First-principles data

Within DFT-PBE, OsSiTh(001) surface [P4/nmm] is found to have a work function of 2.29 eV.
Within VASP (PBE+U), Sr in 10 nm of Ga20In16N36 is found to have an energy level above the valence-band maximum (VBM) of 0.7507 eV, a log10 of the nonradiative SRH lifetime of -7.25 s and an internal quantum efficiency at 1000 A/cm² of 45.4 %.
Within DFT (r2SCAN), N2SbTh2(101) surface [I4/mmm] is found to have an E_surf of 0.87 J m-2.
CsP2Pt2(101) surface [I4/mmm] was studied in DFT (r2SCAN) (remark: perhaps lowered by a distortion), where its E_surf equals 0.24 J m-2.
Ag2Te4Yb3 [F-43m] was studied in r2SCAN+rVV10, where its volume per atom equals 28.2 Å³ per atom.
CSnY3(100) surface [Pm-3m] was studied in RPBE (remark: on the Y2C side of (100), nearest to Y), where its dissociation barrier of adsorbed N2 (RPBE) equals 2.15 eV.
Within r2SCAN+rVV10, Ag6Te4Tl [I4/mmm] is found to have a heat of formation of -0.09 eV atom⁻¹.
In8La5Sr3(100) surface [Pm-3m] was studied in r2SCAN+rVV10, where its E_surf equals 1.03 J m-2.